## As4CoNiV2 [P-3m1, #164]
DFT (PBEsol) results
electronic density of states near the Fermi level (within about 0.2 eV): 0.608 states/eV per atom

## CrFe2Ru [I4/mmm, #139]
PBEsol+SOC results
remark: doubtful
electronic density of states near the Fermi level (within about 0.2 eV): 1.088 states/eV per atom
maximum site-projected spin moment: 1.083 μ_B
max. abs. orbital moment on a single atom: 0.032 μ_B